Computed values

With B3LYP-D4/C-PCM with 12 explicit outer waters, we obtain for aqueous [Ir(C2H3N3)(OH)(H2O)4]²⁺ (octahedral, singlet, ligand bound by 1 ring N, protonated at ring N; ligand, in any protonation state: 1,2,4-triazole) a mean bond length from Ir to the ligand's ring N of 1.998 Å, a mean bond length from Ir to hydroxide of 2.042 Å, a mean bond length from Ir to water of 2.088 Å, a number of hydrogen bonds donated to the outer waters of 8 and a number of hydrogen bonds accepted from the outer waters of 4.